Computed values

InZn₂Sc₃ [P4/mmm, tetragonal]; GGA-PBEsol; density of states within about 0.4 eV of the Fermi energy: 0.758 states/eV per atom
IrV₂Ti [F4̄3m, cubic], Hf incorporated on the vanadium sublattice (Hf_V) (next to 4 Ti and 4 V), substituted fraction x = 1/16; r²SCAN; density of states within about 0.4 eV of the Fermi energy: 0.845 states/eV per atom
IrZr₆Sb₂ [P6̄2m, hexagonal]; SCAN; density of states within about 0.4 eV of the Fermi energy: 0.776 states/eV per atom
AgPt₃La₄ [Pmm2, orthorhombic], Mg incorporated on the Ag sublattice (MgAg), substituted fraction x = 1/4; HSE; density of states within about 0.4 eV of the Fermi energy: 0.655 states/eV per atom